Calculated properties

crystal & symmetry & case & method & remark & γ$_{surf}$ [J m-2] \\
\hline
Ti$_{10}$Ga$_3$Sb$_3$ & No. 42 & (010) facet & DFT (r2SCAN) & - & 1.75 \\
GdFeAl$_4$ & No. 11 & (120) facet & DFT (r2SCAN) & - & 1.34 \\
Mg$_2$Rh$_3$Si & No. 166 & (11$\bar{2}$3) facet & DFT (r2SCAN) & - & 1.59 \\
L10 CrPt & No. 123 & (001) facet & DFT (r2SCAN) & - & 2.45 \\
Ag$_2$F$_3$ & No. 167 & (10$\bar{1}$4) facet & DFT (r2SCAN) & perhaps lowered by a distortion & 0.24 \\
cadmium tin phosphide chalcopyrite & - & (102) facet & r2SCAN+rVV10 & - & 0.85 \\
Mn$_5$SiB$_2$ & No. 140 & (102) facet & DFT (r2SCAN) & - & 2.27 \\
A15 Nb$_3$Ga & No. 223 & (310) facet & DFT-PBEsol & - & 2.29 \\
CaAg$_2$GeSe$_4$ & No. 111 & (001) facet & DFT (r2SCAN) & - & 0.14 \\
calcium metasilicate-walstromite & - & (001) facet & DFT (r2SCAN) & - & 0.50 \\
AlTiNbO$_6$ & No. 102 & (101) facet & DFT (r2SCAN) & - & 1.25 \\
tetragonal SnHgLi$_{2}$Te$_{4}$ & I$\bar{4}$2m & (001) face & DFT (r2SCAN) & - & 0.29 \\